First-principles data

[DFT-LDA] orthorhombic BaGa2Se4 (No. 66), under biaxial strain of +1.5% in the (010) plane: hole effective mass (harmonic mean over directions) = 0.557 m₀